Simulation summary

B₂₇Fe₆₇Ta₆ metallic glass by r2SCAN (remark: a learned potential made the glass; this method failed its lab check) => phonon thermal conductivity at 300 K 0.73 W m⁻¹ K⁻¹